Calculations on WCl<sub>5</sub> on unpassivated GaAs(110) (0.74 intact molecules per nm²) with r²SCAN+rVV10 in VASP (remark: this method missed its lab check) yield an adsorption energy (negative if bound) of -1.75 eV.
Calculations on Sr-substituted Pbca Hf<sub>0.25</sub>Zr<sub>0.75</sub>O<sub>2</sub> (antipolar orthorhombic), Sr/(all cations) = 3.12%, compensating O vacancy site fraction = 1.56% (zero pressure, one Zr<sub>24</sub>Hf<sub>7</sub>SrO<sub>63</sub> SQS) with GGA-PBEsol (remark: not checked against measurements) yield a shortest cell edge in the pseudocubic setting of 5.021 Å, a second-longest pseudocubic lattice parameter of 5.092 Å and a longest pseudocubic lattice constant of 5.253 Å.
Calculations on N on P's site next to O on P's site in zinc-blende GaP [F-43m] (charge +1, Cs symmetry) with HSE06 at r²SCAN's lattice yield a shortest defect bond length d_N-Ga from a single-k-point calculation in the 64-site supercell of 1.951 Å and an average O–Ga bond length (3 bonds of the defect O, 64-site supercell, single k-point) of 2.009 Å.
Calculations on Mg_Ga + H near the interface of amorphous HfO<sub>2</sub> on amorphous InGaZnO<sub>4</sub> (3.1 angstroms inside the InGaZnO<sub>4</sub> (amorphous) from interface 1) with r²SCAN (remark: one site in one model; not checked against measurements) yield a binding energy of H relative to a free H atom (positive if bound), charge state +1 before and after binding of 3.55 eV and a binding energy of H relative to a free H atom (positive if bound), charge state 0 before and after binding of 4.61 eV.
Calculations on defect complex V_O + 2 F near the heterointerface of an amorphous HfO<sub>2</sub> film on amorphous InGa<sub>3</sub>Zn<sub>2</sub>O<sub>8</sub> (1.0 angstroms inside the HfO<sub>2</sub> (amorphous) from interface 1) with TASK (remark: one site in one model; one charge is only metastable; the glass itself may hold the carrier; involves a charge at which the stack's own anions bond to each other; the same calculation in HSE06 missed its lab check) yield a (+2/0) charge transition level above the a-InGa<sub>3</sub>Zn<sub>2</sub>O<sub>8</sub> VBM of -0.10 eV.
With DD-PBE0 on HSE06 geometries, we obtain for the (Sn<sub>Hf</sub> + Sn<sub>Hf</sub>) complex in monoclinic hafnium dioxide (spin-1/2 center with charge -1 and roughly C1 symmetry) (remark: this charge is never the stable one) an integrated spin density summed over all Hf sites of 0.07 electrons, an integrated spin density summed over all O sites of 0.52 electrons and an integrated spin density summed over all Sn sites of 0.41 electrons.
With ωB97M-V/SMD//B3LYP-D4, we obtain for the second transition state in the aqueous oxidation of the Si-Si bond of SiH(OSiH3)(SiH3)-SiH3 (a cluster model of silicon's native oxide) by H2O2 with NH3 (3 further explicit waters, etchant at 1 mol/L, its parts already together, multistep oxidation; at this point: Si-O forms, Si-Si breaks, O-O breaks and H transfer) a Wiberg bond order between the central Si and the leaving Si of 0.68, an IAO partial charge of the central Si of 0.88 e and a q<sub>IAO</sub>(leaving Si) of 0.26 e.
Calculations on adsorbed SiH<sub>3</sub>Cl on the mixed Ni/Si-terminated (111) surface of NiSi with an ethylcyclopentadienyl (EtCp) precoverage of 1.9 per nm² (lateral cell area: 1.54 nm²) with r²SCAN+rVV10//rev-vdW-DF2 (remark: the same calculation in rev-vdW-DF2 missed its lab check on clean surfaces; an adsorbed state may be short-lived) yield an adsorption energy E<sub>ads</sub> (negative = bound) of -0.70 eV.
With r²SCAN+rVV10, we obtain for lone calcium atom on a free-standing one-layer 1T-PtS<sub>2</sub> membrane with two S vacancies, one in each face and as near each other as possible (remark: this method missed its lab check; the empty opening is metastable) a binding strength at the deepest site, measured from the isolated atom (positive if bound) of 5.30 eV, a transition-state energy relative to the isolated atom, for passage through the sheet of -2.96 eV, an E<sub>f</sub> at the lowest-energy site (μ_Ca = bulk Ca) of -3.06 eV, a transition-state energy for passing through the sheet, relative to bulk Ca of -0.73 eV, an energy of the lowest-energy site referenced to the adatom on the pristine sheet of -2.19 eV and an energy change from an adatom on the pristine sheet to the transition state for crossing the sheet of 0.14 eV.
Calculations on the reaction Co(iPr-amd)2* → Co(iPr-amd)* + iPr-amd* on Si-terminated CoSi2(111) precovered with 4.0 CH3 per nm² (1.49 nm² cell, iPr-amd: N,N'-diisopropylacetamidinate) with harmonic transition-state theory on rev-vdW-DF2 (remark: this method missed its lab check on clean surfaces' barriers; the surface itself rearranges; the program warned about an electronic state; a lower path may have been missed; DFT didn't follow the whole path; may be too fast, as any rise to the separated fragments isn't counted) yield a log10 k<sub>f</sub>(200 °C) in s⁻¹ of -9.5, a log10 k<sub>f</sub>(300 °C) in s⁻¹ of -6.4, a log10 k<sub>f</sub>(400 °C) in s⁻¹ of -4.2 and a log10(s<sub>r</sub>) at 300 °C, with s<sub>r</sub> the reactive sticking coefficient without blocking by the layer of -14.7.
With harmonic transition-state theory on rev-vdW-DF2, we obtain for Si<sub>3</sub>H<sub>8</sub>* → SiH<sub>3</sub>SiHSiH<sub>3</sub>* + H* on Cl-precovered, Si-terminated Mo<sub>3</sub>Si(110) (8.9 Cl/nm²) (lateral cell area: 1.35 nm²) (remark: this method missed its lab check on clean surfaces' barriers; the layer rearranges into a higher form than its reference, and a lower one may exist; the saddle has no imaginary mode on a rigid slab; the barrier may be too low, as DFT didn't follow the whole path; the saddle is mainly another motion than the bond's breaking) a 300 °C reverse rate constant per site at unit coverages, log10(k/s⁻¹) of -3.2.
Calculations on SiFCH3 adsorbed on Pt(111) with optB88-vdW//rev-vdW-DF2 (remark: the same calculation in rev-vdW-DF2 missed its lab check) yield an energy of formation from CH<sub>4</sub>(g), SiH<sub>4</sub>(g), HF(g) and H<sub>2</sub>(g) of -3.13 eV.
Calculations on the elementary step AlH<sub>2</sub>I* + * → AlHI* + H* on NiAl(100) with Al termination with rev-vdW-DF2 (remark: this method missed its lab check) yield a reaction barrier measured from the adsorbed reactant of 0.41 eV and an energy of the activated complex relative to the reactant in the gas phase of -2.45 eV.
With GGA-PBEsol, we obtain for a free-standing (110) nanofilm (thickness 1.84 nm) of nickel (Ni) [Fm-3m, #225] (15-layer slab at 300 K, current in the [1-10] direction) (remark: not checked against measurements) a ballistic electrical conductance per unit width with a rigid -0.2 eV shift of the Fermi level of 33.7 G₀/nm, a ballistic electrical conductance per unit width with a rigid -0.1 eV shift of the Fermi level of 34.8 G₀/nm, a ballistic electrical conductance per unit width with a rigid +0.1 eV shift of the Fermi level of 39.1 G₀/nm and a ballistic electrical conductance per unit width with a rigid +0.2 eV shift of the Fermi level of 36.1 G₀/nm.
With r²SCAN+rVV10, we obtain for a shorted capacitor of polar (Pca21) Hf0.5Zr0.5O2 (001) between V(110) electrodes (8 cation planes thick, ordered alloy, bcc V strained to fit the film, abrupt single-domain model, polarization counted from cubic fluorite, polarized from bottom to top, with one O moved from the film's outermost layer into the electrode at the top interface, one per 79 Å², neutral cell, planes counted from the interface that the polarization points away from) (remark: not checked against measurements) an out-of-plane polar cation–anion displacement δ<sub>z</sub> in cation plane 2 of 0.26 Å, an out-of-plane polar cation–anion displacement δ<sub>z</sub> in cation plane 3 of 0.27 Å, an out-of-plane polar cation–anion displacement δ<sub>z</sub> in cation plane 4 of 0.27 Å, an out-of-plane polar cation–anion displacement δ<sub>z</sub> in cation plane 5 of 0.27 Å, an out-of-plane polar cation–anion displacement δ<sub>z</sub> in cation plane 6 of 0.27 Å and an out-of-plane polar cation–anion displacement δ<sub>z</sub> in cation plane 7 of 0.26 Å.
With r²SCAN+rVV10, we obtain for tetragonal (P42/nmc) Hf<sub>0.5</sub>Zr<sub>0.5</sub>O<sub>2</sub>:Ho with Ho at a cation-site fraction of 12.5% and compensating V_O at an O-site fraction of 3.12% (zero pressure, one Hf<sub>14</sub>Zr<sub>14</sub>Ho<sub>4</sub>O<sub>62</sub> SQS) an effective coordination number of Ho of 7.8, an average bond distance of Ho to its bonded neighbors of 2.325 Å, an effective coordination number of Hf of 6.6, an average bond distance of Hf to its bonded neighbors of 2.133 Å, an effective coordination number of Zr of 6.9 and an average bond distance of Zr to its bonded neighbors of 2.161 Å.
Calculations on an In atom (bonded to 5 O; to 4 O without the defect; 3.17 Å from the defect) at interstitial H (charge -1; as H on metal; nearest metals Ga at 1.7 Å, Zn at 1.8 Å, Ga at 2.7 Å, Ga at 3.1 Å and In at 3.2 Å) in a-InGaZnO (In:Ga:Zn = 2:3:1) with HSE06 on r²SCAN geometries (remark: such values missed their lab check, which had only other elements; a learned potential made the glass; usually not the lowest form at this charge) yield a ¹¹⁵In nuclear quadrupole coupling constant (C_Q) of -361 MHz.
With DD-PBE0 on HSE06 geometries, we obtain for the (Zr<sub>Si</sub> + Cu<sub>i</sub>) complex in low quartz (silicon(IV) oxide) (charge 0, spin 1/2, about C1 symmetry, nucleus: Zr with 4 O at 1.93 to 2.00 Å and 1 Cu at 2.61 Å, part of the defect, 2.61 Å from the atom with the most spin) (remark: this charge is never the stable one) a Voronoi spin population of the atom of 0.249 electrons.
With r²SCAN, we obtain for interstitial O in Ta4N5 [I4/m] (most stable site, O next to 3 Ta and 4 N, O taken from H2O with release of H2) (remark: not checked against measurements) an E<sub>sol</sub> (no ZPE) of 3.06 eV and a zero-point-corrected energy of solution ΔE<sub>sol</sub> of 2.87 eV.
With r²SCAN+rVV10, we obtain for the band of the skeletal bend at C bonded to four Si (mixed with the motion of the slab's own bonds; symmetric Si-C stretch of C bonded to four Si; one mode per cell) at the reacting site after the step Si2H6(g) → Si2H5* + H* (at the two atoms of one dimer (bare Si and bare C)) on clean (2 × 1) Si(001) surface (A<sub>cell</sub> = 2.4 nm²) (remark: the product may have lower forms) a relative weight of the specified vibration in the band of 38 %.
With r²SCAN on r²SCAN+rVV10 geometries, we obtain for the reaction Hf-N + H2 → Hf-H + H-N of one molecule with one Hf-N bond in non-crystalline Hf<sub>2</sub>Si<sub>2</sub>O<sub>5</sub>N<sub>2</sub> (attack on Hf bonded to 5 O and 3 N, cleaving one typical 2.46 Å bond to N that carries 1 Si and 3 Hf, at 94°, 94° and 127° to that bond) (remark: the same calculation in r2SCAN+rVV10 missed its lab check on reaction energies; a learned potential made the glass; other bonds change too; the search is unsure in glasses with a metal) a reaction energy relative to the gas-phase molecule and the pristine glass (negative = exothermic) of 1.34 eV.
With one-shot HSE06 on r²SCAN+rVV10 orbitals and geometries, we obtain for an unsupported 6-cation-layer Hf<sub>0.5</sub>Zr<sub>0.5</sub>O<sub>2</sub> (001) slab cleaved from the monoclinic P21/c phase (alternate Hf and Zr planes, 2×1 cell, no passivation, 2 Gd for Hf and 1 V_O per 53 Å² of cell area, dopants in the topmost cation layer of the face with the lower vacuum level before doping) (remark: the same calculation in r2SCAN+rVV10 missed its lab check) a segregation energy E<sub>seg</sub> relative to the centre of the film (negative if favourable) of -0.736 eV per Gd.
Calculations on tetragonal (P42/nmc) Hf<sub>0.5</sub>Zr<sub>0.5</sub>O<sub>2</sub>:Al with Al at a cation-site fraction of 12.5% and compensating V_O at an O-site fraction of 3.12% (-2% biaxial strain relative to the polar phase's (111) plane, lowest-energy orientation for this phase, one Hf<sub>14</sub>Zr<sub>14</sub>Al<sub>4</sub>O<sub>62</sub> SQS cell) with HSE06 on r²SCAN+rVV10 geometries (remark: the same calculation in r2SCAN+rVV10 missed its lab check; the monoclinic phase is strongly distorted; the tetragonal cell is distorted, and is tetragonal only on average) yield a relative energy ΔE (vs. monoclinic film) of -22.5 meV per formula unit.
With ωB97M-V//r²SCAN+rVV10, we obtain for the reaction Mn* + N2H4(g) → Mn(N2H4)* at a top Mn atom (originally bonded to 5 Cl) on MnCl<sub>2</sub>(10-14) surface (A = 1.58 nm² per surface cell) (remark: not checked against measurements) a ligand uptake energy (negative = exothermic) of -1.12 eV.